Crystal  Theory  Remark  Static dielectric constant ε0
amorphous Si59Ca26B15 oxynitride with 39% N  r²SCAN  a learned potential made the glass  7.974
non-crystalline S-Se-As (19 at.% Se and 5 at.% As, balance S)  r²SCAN  a learned potential made the glass  5.199
non-crystalline silicon aluminum oxide (Al/(Si+Al) = 0.26)  r²SCAN  a learned potential made the glass  4.471
non-crystalline S-Ge-Se (19 at.% Ge and 6 at.% Se, balance S)  r²SCAN  a learned potential made the glass  5.365
non-crystalline aluminum boron germanium oxide (B/(Al+B+Ge) = 0.3, Ge/(Al+B+Ge) = 0.06)  r²SCAN  a learned potential made the glass  6.626
amorphous Ge24Se40Te36  r²SCAN  a learned potential made the glass  13.106
non-crystalline niobium titanium tungsten zirconium oxide (Ti/(Nb+Ti+W+Zr) = 0.28, W/(Nb+Ti+W+Zr) = 0.18, Zr/(Nb+Ti+W+Zr) = 0.16)  r²SCAN  a learned potential made the glass  22.977
non-crystalline niobium zirconium oxide (Zr/(Nb+Zr) = 0.39)  r²SCAN  a learned potential made the glass  23.915
non-crystalline silicon lanthanum calcium oxide (La/(Si+La+Ca) = 0.24, Ca/(Si+La+Ca) = 0.13)  r²SCAN  a learned potential made the glass  9.109
non-crystalline indium zinc germanium oxide (Zn/(In+Zn+Ge) = 0.29, Ge/(In+Zn+Ge) = 0.09)  r²SCAN  a learned potential made the glass  14.165
non-crystalline Ge-Se-Te-Sb (30 at.% Se, 15 at.% Te and 7 at.% Sb, balance Ge)  r²SCAN  a learned potential made the glass  25.350
non-crystalline Ge-Se-Te-S (25 at.% Se, 24 at.% Te and 19 at.% S, balance Ge)  r²SCAN  a learned potential made the glass  11.795
non-crystalline zirconium tantalum aluminum oxide (Ta/(Zr+Ta+Al) = 0.27, Al/(Zr+Ta+Al) = 0.16)  r²SCAN  a learned potential made the glass  19.512
non-crystalline silicon germanium niobium gallium oxide (Ge/(Si+Ge+Nb+Ga) = 0.19, Nb/(Si+Ge+Nb+Ga) = 0.15, Ga/(Si+Ge+Nb+Ga) = 0.11)  r²SCAN  a learned potential made the glass  5.606
non-crystalline HfMgON (32.2 at.% Hf, 7.6 at.% Mg, 36.7 at.% O and 23.5 at.% N)  r²SCAN  a learned potential made the glass  22.897
non-crystalline IGTO (In:Ga:Sn = 43:39:18)  r²SCAN  a learned potential made the glass  14.096
non-crystalline aluminum zinc oxide (Zn/(Al+Zn) = 0.36)  r²SCAN  a learned potential made the glass  9.392
non-crystalline Se-Sb-Ga (38 at.% Sb and 12 at.% Ga, balance Se)  r²SCAN  a learned potential made the glass  21.360
amorphous Hf67Si16Ti9Zr8 oxide  r²SCAN  a learned potential made the glass  17.214
amorphous Ge41S59  r²SCAN  a learned potential made the glass  11.302
non-crystalline tantalum zirconium oxide (Ta0.84Zr0.16O2.42)  r²SCAN  a learned potential made the glass  18.406
amorphous Hf37La37Al26 oxide  r²SCAN  a learned potential made the glass  18.366
non-crystalline AlZrScON (22 at.% Al, 9.8 at.% Zr, 9 at.% Sc, 45.6 at.% O and 13.6 at.% N)  r²SCAN  a learned potential made the glass  17.015
non-crystalline Nb-doped Ta2O5 (8 cation % Nb)  r²SCAN  a learned potential made the glass  18.985
non-crystalline hafnium zirconium lanthanum yttrium oxide (Zr/(Hf+Zr+La+Y) = 0.24, La/(Hf+Zr+La+Y) = 0.18, Y/(Hf+Zr+La+Y) = 0.07)  r²SCAN  a learned potential made the glass  21.025
non-crystalline Ge-Te-As (35 at.% Te and 26 at.% As, balance Ge)  r²SCAN  a learned potential made the glass  22.001
amorphous Si25Ge22Te53  r²SCAN  a learned potential made the glass  14.491
non-crystalline SiCaAlON (29.7 at.% Si, 9.5 at.% Ca, 3.9 at.% Al, 21.7 at.% O and 35.3 at.% N)  r²SCAN  a learned potential made the glass  9.675
amorphous Si93Ca7 oxide  r²SCAN  a learned potential made the glass  4.593
amorphous B49Si40P11 oxide  r²SCAN  a learned potential made the glass  3.908
amorphous Sb27Sn8Se65  r2SCAN+rVV10  a learned potential made the glass  23.6
non-crystalline tin zinc tungsten oxide (Zn/(Sn+Zn+W) = 0.34, W/(Sn+Zn+W) = 0.18)  r²SCAN  a learned potential made the glass  13.696